Simulation summary

Ru2Al3 (P-3m1) by LDA → formation energy -0.5 eV per atom
SrAuZn2Ge (I4mm) by HSE06 → calculated band gap 0.0 eV
Hf4Nb4InGa (Cmmm) by mBEEF (remark: doubtful: it includes the strain energy of another functional's geometry) → formation energy -0.2 eV per atom
GaAl3P2As2 (Amm2), at a pressure of 6 GPa by revM06 → calculated smallest direct gap 3.368 eV
Cd2HgZnS4 (Amm2) by PBEsol → volume 23 Å³ per atom
Ti3Fe (Immm) by MACE-MPA-0 (machine-learned potential) (remark: without LO-TO splitting) → highest zone-center phonon 238 cm⁻¹
Pt2AgB (P-3m1) by r2SCAN → formation energy -0.1 eV per atom
BaLu3 (P4/mmm), on the lattice of BaLa3 by r2SCAN → density of states within about 0.2 eV of the Fermi level 2.023 states/eV per atom, mean Fermi velocity 1.669 10⁵ m/s, Drude plasma energy (mean over directions) 2.456 eV, Drude plasma energy (in the basal plane) 2.740 eV, Drude plasma energy (along c) 1.753 eV, resistivity times mean free path, ρλ (mean over directions) 17.73 10⁻¹⁶ Ω m²
L12 TiCo3, biaxial ε_∥ = -2.4%, (110) plane by BLYP+SOC → magnetic moment 0.1 μB per atom
AlB2-type VB2 (P6/mmm), +1.5% shear strain between [0001] and [1-100] by PBEsol+DMFT → largest lasting moment of a d shell in the paramagnet 0.162 μB, largest instantaneous moment of a d shell 1.763 μB, mass enhancement of the quasiparticles 1.187
In2Ga2S3Te (P3m1) by rVV10 → bulk modulus 31 GPa
hafnium monosulfide (HfS) (P63mc) by MACE-MPA-0 (machine-learned potential) → energy relative to the P-6m2 structure 401.4 meV/atom